Crystal, Symmetry, Case, Functional, Volumetric change [%]
Zr2Si3C3Sn2, #156, at a pressure of 2 GPa, DFT-r2SCAN, -1.648